{"formula": "hafnon (hafnium orthosilicate)", "case": "Al(Si)-Ti(Hf), charge -1, atom: Ti with 8 O at 1.89 to 2.29 Å, part of the defect", "xc": "PBEsol ΔSCF on r2SCAN geometries", "remark": "such values missed their lab check, which had only other elements", "core-level Ti 2p binding-energy shift (relative to Ti on Hf's site at charge 0) [eV]": -0.48}
{"formula": "TiN(001)/a-Ta2O5/TiN(001) MIM structure with 5.2 added oxygen atoms per nm²", "case": "Ti atom (bonded to 5 N at 1.99 to 2.16 Å; 2.2 Å from the defect's centre; in the electrode's outer plane) at C on O's site (in the electrode's outer plane) in a stack", "xc": "r2SCAN ΔSCF", "remark": "atoms' shifts narrowly missed their lab check; one small model of the interface; includes a wider rearrangement of the stack; atoms move off their sites", "core-level Ti 2p binding-energy shift (relative to the same atom without the defect) [eV]": -0.53}
{"formula": "monoclinic ZrO2", "sg": "P21/c", "case": "C on O's site next to Ti on Zr's site, charge -2, on the O site with 4 Zr at 2.15 to 2.27 Å, atom: Ti with 1 C at 1.90 Å and 6 O at 1.98 to 2.56 Å, part of the defect", "xc": "PBEsol ΔSCF on r2SCAN geometries", "remark": "such values missed their lab check, which had only other elements", "core-level Ti 2p binding-energy shift (relative to Ti on Zr's site at charge 0) [eV]": -1.95}
{"formula": "2H-MoS2", "sg": "P63/mmc", "case": "Se on S's site next to Ti on Mo's site, 2H polytype, at the measured lattice, charge -2, atom: Ti with 5 S at 2.40 Å and 1 Se at 2.52 Å, part of the defect", "xc": "PBEsol ΔSCF on r2SCAN geometries", "remark": "such values missed their lab check, which had only other elements", "core-level Ti 2p binding-energy shift (relative to Ti on Mo's site at charge -2) [eV]": -0.03}